Ca2Hf3O8(110) (C2/m, #12), 5.5-Å-thick slab; N12 (remark: doubtful: it includes the strain energy of another functional's geometry); surface energy: 1.07 J m⁻²